Simulation summary

Task: estimate the r²SCAN with semicore states result for an O atom (bonded to 1 In, 1 Ga and 2 Zn at 1.86 to 2.34 Å) in amorphous InGaZnO4 of low density (5.24 g/cm³) (defect-free, quenched sample 5) (remark: such values missed their lab check; a learned potential made the glass).
Answer: NQCC C_Q for ¹⁷O 3.97 MHz

Task: estimate the optB88-vdW//rev-vdW-DF2 result for the reaction Cu(hfac)2* → Cu(hfac)* + hfac* on Al-terminated θ-CuAl2(001) (hfac: hexafluoroacetylacetonate) (remark: this method puts whole depositions too far uphill; the surface itself rearranges).
Answer: reaction energy at infinite separation of the adsorbed species -1.30 eV

Q: What does rev-vdW-DF2 give for scission of surface-bound Al(C2H5)2Cl into surface-bound Al(C2H5)Cl and C2H5 on the Al/Ni termination of NiAl(110)?
A: The length of the breaking Al-C bond in the transition state is 2.86 Å, the ν‡ (magnitude of the imaginary frequency, fixed slab) is 82 cm^-1, the net atomic Bader charges summed over the adsorbate in the transition state is -0.24 e and the change in forward activation energy on including zero-point energy is -0.01 eV.

Q: What does PBE0-D3(BJ)//ωB97X-D3(BJ) give for the gas-phase dissociation AlCl3(C2H4) → AlCl3 + C2H4 (remark: not checked against measurements)?
A: The ΔE_diss(0 K) is 0.61 eV.

Task: estimate the r²SCAN+rVV10 on rescaled rev-vdW-DF2 geometries result for Mo in place of one Si atom 5.1 Å below the Si-terminated PtSi(011) surface (axes b < a < c) (remark: the same calculation in rev-vdW-DF2 missed its lab check on pure metals).
Answer: Mo_Si defect formation energy with chemical potentials from solid Mo and solid Si 3.33 eV

Q: What does RPBE//rev-vdW-DF2 give for SiBrCH3(ads) → CH3(ads) + SiBr(ads) on hexagonal MoSi2(10-11) (Si termination)?
A: The activation barrier relative to the adsorbed reactant is 1.19 eV.

Task: estimate the r²SCAN+rVV10 with spin–orbit coupling result for tungsten atom replacing tellurium in a free-standing 2H-WTe2 monolayer (remark: such values missed their lab check).
Answer: trap level Et − Ev (+/0) 0.08 eV, trap depth Ec − Et (+/0) 0.77 eV, (+1/0) charge transition level relative to the vacuum level -4.51 eV, trap level Et − Ev (0/-) 0.58 eV, trap depth Ec − Et (0/-) 0.27 eV and (0/-1) charge transition level relative to the vacuum level -4.01 eV

Task: estimate the GGA-PBEsol result for C in hcp Ru at the symmetric tilt grain boundary with boundary plane (11-21) and rotation axis [1-100] (one solute atom per 0.84 nm²) (remark: the same calculation in r2SCAN missed its lab check).
Answer: segregation energy from interstitial solution in bulk ruthenium to the energetically most favourable site (negative if bound) -0.32 eV